DFT results

r2SCAN with independent particles and HSE06's gap predicts that La3ZnTiS7 [No. 173] (gap: HSE06, wavelength: 589, thickness: 30) has an α at λ = 589 nm of 4.23 per μm, a maximum theoretical power conversion efficiency (PCE) of a solar absorber layer 30 nm thick of 7.2 % and an ion-clamped dielectric constant within the independent-particle approximation (IPA) of 6.49.